Computed values

[HSE06 hybrid DFT] orthorhombic Sc4BCl6 [Pbam], r2SCAN structure, axes c < a < b: Sharvin conductance per unit area through the (001) plane = 0.223 ×10¹⁵ S/m², Sharvin conductance per unit area through the (100) plane = 0.0247 ×10¹⁵ S/m², Sharvin conductance per unit area through the (010) plane = 0.0262 ×10¹⁵ S/m², Sharvin conductance per unit area through the (110) plane = 0.0271 ×10¹⁵ S/m², Sharvin conductance per unit area through the (101) plane = 0.215 ×10¹⁵ S/m², Sharvin conductance per unit area through the (011) plane = 0.215 ×10¹⁵ S/m²
[BEEF-vdW on rescaled rev-vdW-DF2 geometries] substitutional Sb at the Rh site 0.2 Å below the Al/Rh-terminated RhAl(110) surface, Sb relaxes off the site (remark: the same calculation in rev-vdW-DF2 missed its lab check on pure metals): substitution energy of Sb for Rh (Sb referenced to gas-phase SbH3 minus 3/2 H2, Rh to solid Rh) = -0.12 eV, segregation energy relative to the equivalent site 4.3 Å below the surface (negative if this site is favored) = -3.76 eV
[HSE06-D3(BJ)//r²SCAN+rVV10] H-covered Si(110), reaction SiCl4(g) + H* → SiCl3* + HCl(g) (exchange with a surface group; the two bonds swap partners) at a surface Si atom, 1.25 nm² cell (remark: not checked against measurements): ΔE‡ (from the adsorbed state) = 2.72 eV, transition-state energy relative to the separated reactants = 2.31 eV, ΔE‡_rev (adsorbed products) = 2.07 eV, overall activation energy, largest rise from any state to a later one, with desorption included = 2.72 eV
[r²SCAN+rVV10] monoclinic ZrO2 (P21/c) with uncompensated O vacancies on 1.56% of O sites, clamped to the polar phase's (001) plane at -2% biaxial strain, in its own lowest orientation, Zr32O63 cell: average Bader charge of Zr = 2.64 e, average Bader charge of O = -1.34 e
[r2SCAN meta-GGA] cubic elemental silver [Fm-3m], substrate-free layer, 0.71 nm thick, parallel to the (111) plane, 3 atomic layers, 300 K, current along [1-21] (remark: not checked against measurements): G_ball/W = 8.35 G₀/nm, ballistic electrical conductance divided by cross-section area = 0.909 ×10¹⁵ S/m², ballistic conductance per area normalized to the bulk value = 1.05, conductivity relative to bulk at the same constant relaxation time = 1.03
[ωB97M-V/SMD//B3LYP-D4 with no outer waters] aqueous half-reaction [Sn(H2PO4)(OH)3(H2O)2] + 2 H⁺ + 2 e⁻ ⇌ [Sn(HPO4)(H2O)3] + 2 H2O, ligand, in any protonation state: phosphate (remark: this method missed its lab check; the method's mean absolute error on like measurements is 0.49 V): standard reduction potential vs. SHE = 0.36 V
[PBEsol ΔSCF on r²SCAN+rVV10 geometries] clean Cu2O(111), Cl atom (in Cl3Hf; bonded to Hf, and to Cu of the surface; one of 2 alike) of the adsorbed product of the step HfCl4 → HfCl3* + Cl*, coverage 0.81 per nm² (remark: its lab check passed, but had no case like this; another termination may be more stable; the surface is metastable, as it has a lower form; the product may have lower forms; less sure, as electrons probably drifted into a level that the hole pulls down): Cl 2p3/2 XPS binding energy referred to the vacuum level of the surface before adsorption and calibrated to a single measured peak = 204.20 eV
[ωB97M-V//ωB97X-D3(BJ)] reactant complex of the gas-phase reaction Hf(N(CH3)2)3Cp + cyclo[NHSiH2NHSiH2] → Hf(cyclo[NSiH2NHSiH2])(N(CH3)2)2Cp + HN(CH3)2, singlet; second reactant: a molecular model of a silazane ring of two Si; surface modeled: silicon nitride (remark: not checked against measurements; a structure keeps a stray imaginary mode): enthalpy relative to the separated reactants at 298 K = -52.3 kJ/mol